{"formula": "In5AlN3P3", "sg": "#156", "case": "+1.8% [0001]/[1-100] shear strain", "xc": "r2SCAN meta-GGA", "average distance from each atom to its closest neighbor [Å]": 2.220, "minimum first-shell distance around N [Å]": 1.880, "longest N–neighbour distance in the first coordination sphere [Å]": 2.273}
{"formula": "FrAgF5", "sg": "#12", "case": "+2% biaxial (010) strain at constant perpendicular cell length", "xc": "r2SCAN meta-GGA", "average distance from each atom to its closest neighbor [Å]": 2.140, "minimum first-shell distance around F [Å]": 1.911, "longest F–neighbour distance in the first coordination sphere [Å]": 2.108}
{"formula": "Ti2WCu", "sg": "#123", "case": "with the lattice vectors of Ti2WAl", "xc": "r2SCAN meta-GGA", "average distance from each atom to its closest neighbor [Å]": 2.746, "average distance from the Cu site to its 14 nearest neighbors [Å]": 2.953}
{"formula": "TaW3Mo4", "sg": "Pmmm", "case": "on the lattice of TaNb3Mo4", "xc": "r2SCAN meta-GGA", "average distance from each atom to its closest neighbor [Å]": 2.769, "average distance from the W site to its 8 nearest neighbors [Å]": 2.780}